DFT results

Compound & Symmetry & System & Method & Remark & Isotropic ²⁵Mg hyperfine coupling a [MHz] & Axial ²⁵Mg hyperfine coupling b (A∥ = a + 2b) [MHz] \\
\hline
MgO & Fm-3m & vanadium (V, which isn't a vacancy) on Mg's site, charge +1, spin 1, about D4h symmetry, nucleus: Mg with 6 O at 2.08 to 2.13 Å, 3.0 Å from the atom with the most spin, mean of 8 alike & r2SCAN on HSE06 geometries & the isotropic part lacks core polarization & -0.48 & -0.17 \\